Simulation summary

Compound  Space group  System  Method  Remark  Result
gas-phase reaction Ru(cod)(CO)2 + SiH2Cl2 → RuH(SiHCl2)(cod)(CO)2  -  cod: 1,5-cyclooctadiene  r²SCAN-D4//ωB97X-D3(BJ)  the same calculation in ωB97M-V missed its lab check on transition metals' reaction enthalpies  reaction enthalpy ΔHr (298 K) -141.3 kJ mol⁻¹
Pd2Si  P-62m, no. 189  In diffusion via vacancies, substitutional on the Pd site, paired with V_Pd  r2SCAN meta-GGA  this method missed its lab check  Q at fixed vacancy concentration 1.01 eV
P at the Σ9 (114)[1-10] symmetric tilt grain boundary in fcc Cu  -  sitting substitutionally on Cu positions, solute excess counted as 3.69 solute atoms per nm²  PBEsol + Landauer transport  the same calculation in r2SCAN missed its lab check on pure metals' clean boundaries; a lower structure may exist; may not be converged  segregation-induced change in GB specific resistance 0.248 fΩ m²; Sharvin-corrected specific resistance 0.366 fΩ m²; R̄ 29.3 %; area-normalised Landauer conductance, G/A 0.8019 ×10¹⁵ S/m²
bare cobalt (0001) substrate  -  band of the twist of CH2 bonded to C and S (mixed with the rock of CH3 bonded to C; the higher in wavenumber of 2 such; one mode per cell) at the reacting site after the step EtSH → SEt* + H* (EtSH dissociates at a bond to H), cell area 0.8 nm²  r²SCAN+rVV10  not checked against measurements; the product may have lower forms  absolute IR intensity A per cell (E-field perpendicular to the surface) 0.0 km/mol
indium zinc oxide (amorphous, 2 In per 1 Zn)  -  In atom (bonded to 6 O at 2.15 to 2.25 Å), pristine structure from quench run 7  HSE06 on r²SCAN geometries  such values missed their lab check, which had only other elements; a learned potential made the glass  ¹¹⁵In quadrupole coupling C_Q (eQV_zz/h) -102 MHz
H2O2* → OOH* + H* on EtCp-precovered Ir(111) (1.9 EtCp/nm²)  -  surface cell area 1.61 nm²  r²SCAN+rVV10//rev-vdW-DF2  the same calculation in rev-vdW-DF2 missed its lab check on clean surfaces' barriers; it binds differently on the clean surface; the clean surface's cell may differ in width  difference in gas-referenced transition-state energy between the covered and clean surfaces (covered − clean) -0.27 eV
HfZrO4  Pc, no. 7  Y dopant on a Hf site, polar orthorhombic phase, Hf and Zr in alternate (001) planes, charge 0, spin 1/2, about C1 symmetry, nucleus: O with 2 Hf at 2.13 to 2.21 Å, 1 Zr at 2.29 Å and 1 O at 2.36 Å, with the most spin  HSE06 hybrid DFT  a lower, rearranged state exists; the defect's images may have set the spin's place  PAW-sphere p spin population of the atom 0.519 electrons
vacant O site near the boundary between Al2O3 and Al0.25Ga0.75N(0001)  -  1.1 Å into the amorphous Al2O3 from interface 1, the Ga face, (0001), of Al0.25Ga0.75N against Al2O3, total charge 0, reaction: the O vacancy + H2 → 2 H on its cations  RPBE  one path at one site in one model; a doubtful saddle; no saddle lies above both ends; not checked against measurements  back-reaction barrier, Eb,rev 1.87 eV
ferroelectric t-BaTiO3(001) (P4mm) between (001)-oriented platinum plates with no voltage across them  -  17 cation planes, BaO-terminated, fcc Pt strained to the film, abrupt single-domain model, Ca in place of all the outermost cations at the top interface, polarized away from the top interface  PBEsol on r²SCAN+rVV10 geometries  the same calculation in HSE06 missed its lab check  EC − EF at the interface that the polarisation points away from 0.76 eV; electron barrier height for polarization directed toward the interface 0.94 eV; hole Schottky barrier height with polarization pointing away from the interface 1.07 eV; Schottky barrier for holes ΦBp (P toward the contact) 0.89 eV
(101) surface of α-cristobalite SiO2 with 4.9 NH2 groups per nm²  -  band of the antisymmetric Si-C stretch of CH3 bonded to Si (mixed with the symmetric Si-N stretch of NH bonded to two Si; the higher in wavenumber of 2 such; one mode per cell) at the reacting site after the step N-H* + SiMe3(NMe2) → N-SiMe3* + HNMe2, cell area 1.6 nm²  GGA-PBEsol  not checked against measurements; one of several forms of this termination; the product may have lower forms; rough, from few k-points  integrated IR absorption intensity per cell, summed over both in-plane polarisations 25 km/mol
aqueous [Pb(C3H2O4)2(H2O)]²⁻  -  distorted seesaw, singlet, ligand bound by 3 carboxyl O; ligand, in any protonation state: malonate  ωB97M-V/SMD//B3LYP-D4 with no outer waters  -  q_IAO(Pb) 1.23 e; mean intrinsic atomic orbital charge per malonate ligand -1.62 e; net IAO charge on the coordinated water molecule 0.01 e; highest IAO charge on any H atom 0.408 e
amorphous Ga2O3  -  O atom (bonded to 3 Ga; 2.61 Å from the defect) at an O vacancy with one H 2.9 Å away (charge -1; as H on metal; the missing O was bonded to 3 Ga; the metals nearest to the vacant site are Ga at 1.3 Å, Ga at 1.6 Å, Ga at 2.6 Å, Ga at 3.5 Å and Ga at 3.5 Å)  HSE06 on r²SCAN geometries  such values missed their lab check; a learned potential made the glass; metals trap two of the electrons  nuclear quadrupole coupling constant C_Q of ¹⁷O 6.59 MHz
Mo(acac)3* ⟶ Mo(CH3C(O)CC(CH3)O)(acac)2* + H* over Mo(110) at a precoverage of 3.4 C2H5 nm⁻²  -  1.75 nm² cell, acac: acetylacetonate  harmonic transition-state theory on rev-vdW-DF2  this method missed its lab check on clean surfaces' barriers; may be too fast, as any rise to the separated fragments isn't counted  log10 of the rate constant of the forward reaction in s⁻¹ at 200 °C 12.0; log10 of the rate constant of the forward reaction in s⁻¹ at 300 °C 12.3; log10 of the rate constant of the forward reaction in s⁻¹ at 400 °C 12.4; log10 of the reactive sticking coefficient at 300 °C, neglecting site blocking by the layer 0.0
gaseous Ge(CH2SiMe3)Cl3  -  name: trichloro(trimethylsilylmethyl)germane  G0W0@ωB97X-D3(BJ)//ωB97X-D3(BJ)  -  ionization energy of occupied level 7, counted from the highest, degenerate levels grouped 13.8 eV; ionization energy of occupied level 8, counted from the highest, degenerate levels grouped 14.0 eV; ionization energy of occupied level 9, counted from the highest, degenerate levels grouped 14.3 eV; ionization energy of occupied level 10, counted from the highest, degenerate levels grouped 14.6 eV; ionization energy of occupied level 11, counted from the highest, degenerate levels grouped 14.9 eV; ionization energy of occupied level 12, counted from the highest, degenerate levels grouped 15.4 eV
amorphous In-Ga-Zn oxide (In:Ga:Zn = 2:1:1)  -  O atom (of a hydroxyl; neighbours Zn at 2.10 Å (which has 4 O), In at 2.21 Å (5 O), In at 2.28 Å (5 O); H at 1.007 Å; 1.01 Å from the defect) at interstitial H (charge +1; as a hydroxyl; nearest metals Ga at 2.5 Å, Zn at 2.6 Å, In at 2.7 Å, Zn at 2.8 Å and In at 3.0 Å), 1 eV broadening, energy scale calibrated to ZnO's measured peak  r²SCAN with half a core hole  such values missed their lab check; a learned potential made the glass; includes a lasting rearrangement of the glass  oxygen K-edge photoabsorption onset (defined by σ reaching 0.25 Mb) 532.68 eV; spectral centroid Ec of the oxygen K-edge absorption in the range 528 to 548 eV 540.10 eV; position of the 1st of 3 absorption peaks at the O K edge 534.1 eV; O K-edge absorption peak energy (2nd of 3 peaks) 541.3 eV; energy of the 3rd of 3 absorption maxima at the oxygen K edge 545.5 eV
C  Fd-3m, no. 227  Au substitutional, total spin moment of 3 μB in the 0 charge state and 2 μB in the -1 charge state  r2SCAN meta-GGA  -  configuration-coordinate difference ΔQ between the q = 0 and q = -1 equilibrium geometries 1.31 amu^½ Å; largest shift in atomic position between the relaxed 0 and -1 charge states 0.08 Å
amorphous phase of Nb2O5  -  one H2O molecule, min.-energy site, 1 cell, d(center–nearest atom) = 1.66 Å in pristine glass, min. contact d(H···O) = 1.54 Å  r²SCAN on r²SCAN+rVV10 geometries  not checked against measurements; a learned potential made the glass; bonds of the glass change; for the intact gas, which may also react with the glass; counted from a lower form of the glass  insertion energy (from the gas phase, negative when bound) -0.86 eV
diamond-cubic Ge  Fd-3m  C on Ge's site next to N on Ge's site, at the measured lattice, charge -2, spin 1/2, about C1 symmetry, nucleus: Ge with 3 Ge at 2.49 to 2.53 Å, with the most spin  r²SCAN on HSE06 geometries  probably depends on the cell's size; the isotropic part lacks core polarization  ⁷³Ge Fermi contact hyperfine interaction -178 MHz; anisotropic ⁷³Ge hyperfine coupling constant b (A∥ = a + 2b) -7.45 MHz
HfSe2/In2Te3 heterobilayer with polar α-In2Se3-type In2Te3  -  2×2/√3×√3 interface, twist θ = 30°, polar sheet strained to commensurability, its P toward HfSe2, contact on its CN = 4 side  optB86b-vdW  not checked against measurements; rough, as the gap is nearly or fully closed; a negative gap means that bands overlap  calculated bandgap energy 0.00 eV
indium gallium oxide (amorphous, 2 In per 1 Ga)  -  In atom (bonded to 6 O; 1.81 Å from the defect) at an O vacancy (charge +2; the missing O was bonded to 2 In and 2 Ga; nearest metals In at 1.8 Å, Ga at 2.1 Å, In at 2.2 Å, Ga at 2.6 Å and Ga at 3.4 Å)  LAK on r²SCAN geometries  such values missed their lab check, which had only other elements; a learned potential made the glass; includes a lasting rearrangement of the glass  ¹¹⁵In quadrupole coupling C_Q (eQV_zz/h) 158 MHz
polar o-phase (Pca21) HfO2 (101) film with 8 layers of metal ions and vacuum on both sides  -  c-axis polarization, per 36 Å² cell: 2 extra F⁻ on the positive side, 2 F in place of O on the negative side  LDA on r²SCAN+rVV10 geometries  not checked against measurements; it may have no barrier to the lower form; only metastable  electron potential energy in vacuum outside the positive polar surface minus that outside the negative one 0.49 eV
CHOH adsorbed on Rh(111) precovered with 1.9 acac per nm²  -  1.57 nm² cell, acac: acetylacetonate  optB88-vdW//rev-vdW-DF2  the same calculation in rev-vdW-DF2 missed its lab check on clean surfaces; the clean surface's cell may differ in width  E_ads − E_ads(clean surface), positive if weaker -0.14 eV
substitutional chlorine impurity (Cl_O) in an amorphous oxide of Ga and Zn in the atomic ratio 1:2  -  site: O, original bonds: O–Ga 1.86 Å, O–Ga 1.88 Å, O–Zn 1.96 Å  HSE06 hybrid DFT  a learned potential made the glass; not checked against measurements; one site in one model; includes a lasting rearrangement of the glass  Fermi level, counted upwards from the conduction band minimum, at which the ion takes two electrons and parts into a neutral O vacancy and a distant ion (charge +1) 0.01 eV
wz-GaN:Zn,Si with 8.33% Zn and 8.33% Si as percentages of all cation sites  -  biaxially strained (+2%) (0001) film, single Ga40Zn4Si4N48 SQS, coherent polarization reversal through the layered hexagonal phase  DFT-LDA  the same calculation in r2SCAN+rVV10 missed its lab check; real films switch at far lower fields  intrinsic Ec from the steepest slope of the path (forward) 37.3 MV/cm; Ec,int from the path's maximum slope, backward direction 36.8 MV/cm